DFT results

Sc₂AlBN₄ (space group P-6m2) by DFT (PBEsol) → V/N 11.0 Å3/atom
Li₂Sc₂SiS₆ (space group Cc) by DFT (PBEsol) → static dielectric constant ε0 10.0
KIn₃P₂Te₂ (space group P-4m2) by DFT (PBEsol) (remark: doubtful: the gap is so narrow that the bands may be inverted) → conduction-band effective mass 0.10 mₑ
TiNiCu (space group Cmcm) by DFT (PBEsol) → density of electronic states g(E) within roughly 0.2 eV on either side of the Fermi level 0.941 states/eV per atom
CdMgO2 (space group I-42d) by SCAN (remark: doubtful: it includes the strain energy of another functional's geometry) → ΔHf -2.06 eV per atom
HfTi2NiSi4 (space group Pm) by DFT (PBEsol) → ΔHf -0.63 eV per atom
rubidium dibromoiodide (RbIBr₂) (space group R-3m) by r2SCAN meta-GGA (remark: doubtful) → directional harmonic mean hole mass ⟨1/mh*⟩⁻¹ 2.083 mₑ
ZrIr₃B (space group Pm-3m) by PET-OMat-S (machine-learned potential) → polycrystalline longitudinal sound velocity 4.727 km s⁻¹, shear sound speed (polycrystalline) 2.154 km s⁻¹, ΘD (elastic) 296.2 K
Pd₅AuCu₈ (space group Amm2), at 10 GPa by optB88-vdW → V/N 12.8 Å3/atom
ordered MnRu₂Sb₀.₂₅As₀.₇₅ (space group Pm-3m), -2.25% uniaxial strain along [001] by DFT (PBEsol) → V/N 13.5 Å3/atom
Fe₂Ni₉Pb (space group P4/mmm) by mBEEF (remark: doubtful: it includes the strain energy of another functional's geometry) → ΔHf -0.04 eV per atom
V₂Sn₃SSe₉ (space group P3m1) by DFT (PBEsol) → magnetic moment per atom 0.15 μ_B/atom